| compound | system | functional | remark | result |
|---|---|---|---|---|
| wurtzite ZnO with Cd on 8.33% of the cation sites | (0001) film at 0% biaxial strain, one quasi-random Zn44Cd4O48 cell, single domain | DFT (LDA) | the same calculation in r2SCAN+rVV10 missed its lab check | piezoelectric constant d33,f of a clamped film (along its normal) 6.02 pm/V |
| wz-GaN:Ca,Ti with 8.33% Ca and 8.33% Ti as percentages of all cation sites | single-domain (0001) epitaxial film, 0% biaxial strain, alloy modeled by one Ga₄₀Ca₄Ti₄N₄₈ SQS | DFT-PBEsol | the same calculation in r2SCAN+rVV10 missed its lab check | piezoelectric constant d33,f of a clamped film (along its normal) 3.99 pm/V |
| polar orthorhombic (Pca21) ZrO2 with Ba on 3.12% of the cation sites and Mo on 3.12% of the cation sites | stress-free, one quasi-random Zr30BaMoO64 cell, single domain, axis 1 the long one and 3 along the polarization as counted from fluorite | DFT-r2SCAN | not checked against measurements | piezoelectric constant d33,f of a clamped film (along c) -7.01 pm/V |
| polar orthorhombic HfO₂ (space group 29) with cation-site La at 6.25% and compensating O vacancies on 1.56% of the O sublattice | film orientation (001), biaxial strain 0%, alloy model: one Hf₃₀La₂O₆₃ SQS, domain state: single, tensor axes: 1 = long axis, 3 = P direction from the fluorite reference | DFT-PBEsol | not checked against measurements | piezoelectric constant d33,f of a clamped film (along its normal) -3.91 pm/V |
| polar orthorhombic (Pca21) ZrO₂ with Y on 6.25% of the cation sites and V on 6.25% of the cation sites | fully relaxed, one Zr₂₈Y₂V₂O₆₄ special quasirandom structure (SQS), single-domain, x_1 along the long axis and x_3 along P, with P referenced to fluorite | DFT-PBEsol | not checked against measurements; functionals disagree widely | piezoelectric constant d33,f of a clamped film (along c) -3.18 pm/V |
| polar orthorhombic ZrO₂ (space group 29) with cation-site Ca at 6.25% and compensating O vacancies on 3.12% of the O sublattice | film orientation (001), biaxial strain +2%, alloy model: one Zr₃₀Ca₂O₆₂ SQS, domain state: single, tensor axes: 1 = long axis, 3 = P direction from the fluorite reference | DFT-r2SCAN | not checked against measurements; the polar phase is strongly distorted; functionals disagree widely | piezoelectric constant d33,f of a clamped film (along its normal) -8.52 pm/V |
| polar orthorhombic (Pca21) ZrO2 with Sc on 12.5% of the cation sites and Mo on 6.25% of the cation sites | stress-free, one quasi-random Zr26Sc4Mo2O64 cell, single domain, axis 1 the long one and 3 along the polarization as counted from fluorite | DFT (LDA) | not checked against measurements | piezoelectric constant d33,f of a clamped film (along c) -5.61 pm/V |
| polar orthorhombic (Pca21) HfO2 with Si on 3.12% of the cation sites and Ce on 3.12% of the cation sites | stress-free, one quasi-random Hf30SiCeO64 cell, single domain, axis 1 the long one and 3 along the polarization as counted from fluorite | DFT-HSE06 | not checked against measurements | piezoelectric constant d33,f of a clamped film (along c) -3.59 pm/V |